{"compound": "Ti substituting for Rh at the Σ3 (112)[1-10] symmetric tilt grain boundary in CsCl-type RhAl", "system": "one solute atom per 0.87 nm²", "method": "RPBE", "remark": "not checked against measurements", "segregation energy at the most stable site, relative to a substitutional site in bulk RhAl (negative = favorable segregation) [eV]": -0.64}